ωB97M-V/SMD//B3LYP-D4 with 12 explicit outer waters predicts that the displacement of one H<sub>2</sub>O from aqueous [Cr(H<sub>2</sub>O)<sub>6</sub>]³⁺ by SO<sub>4</sub>²⁻ to form [Cr(SO<sub>4</sub>)(H<sub>2</sub>O)<sub>5</sub>]⁺ (ligand, in any protonation state: sulfate) (remark: this method missed its lab check; the method's mean absolute error on like measurements is 1.8 log units; a structure keeps a stray imaginary mode) has a log K for binding at 25 °C of 6.5 and a Δ<sub>r</sub>G⦵(25 °C) of -37.2 kJ mol⁻¹.